- Mo₂W₂S₅Se₃ [P3m1], +3.6% isotropic strain within the (0001) plane: rVV10 strain energy 34.65 meV per atom, ⟨σ∥⟩ (tension positive) 7.461 GPa
- PbZrO₃ (lead zirconium oxide) [Amm2], +1.2% isotropic strain within the (001) plane: PET-MAD-S 1.6 (machine-learned potential) strain energy 3.517 meV per atom, ⟨σ∥⟩ (tension positive) 3.166 GPa
- ThCr2Si2-type Cu₂BaS₂, uniaxial strain ∥ [100]: +2%: GGA-PBEsol strain energy 2.657 meV per atom, uniaxial stress (+ tensile, − compressive) 2.405 GPa
- Co-Ni-Cu-Al compound CoNiCuAl₃ [Pm], -1.5% isotropic strain within the (010) plane: MACE-MPA-0 (machine-learned potential) strain energy 3.006 meV per atom, ⟨σ∥⟩ (tension positive) -2.568 GPa
- Hf3Zr3N4O6 [Cm], +0.75% shear strain between [001] and [100]: r²SCAN strain energy 0.214 meV per atom, shear stress τ 0.660 GPa
- Si [Ia-3], +3% biaxial strain in the (001) plane: GGA-PBEsol strain energy 18.12 meV per atom, ⟨σ∥⟩ (tension positive) 5.303 GPa
- In₄PAs₃ [R3m], under uniaxial strain of +2.4% in the [112̄0] direction, other dimensions fixed: r²SCAN strain energy 5.071 meV per atom, uniaxial stress (+ tensile, − compressive) 2.401 GPa
- cubic SnBaO₃, uniaxial strain ∥ [111]: +0.5%: GGA-PBEsol strain energy 0.207 meV per atom, uniaxial stress (+ tensile, − compressive) 1.137 GPa